Simulation summary

Calculations on LiIrSi2O6 (space group C2/c) with r2SCAN meta-GGA yield a magnetization M of 0.00 Bohr magnetons per atom.